First-principles data

crystal, space group, method, energy released in the reaction with solid sulfur [eV per S atom], first-step mass gain due to S uptake [%]
ZrCu2P2, P-3m1, r²SCAN, 1.05, 22.9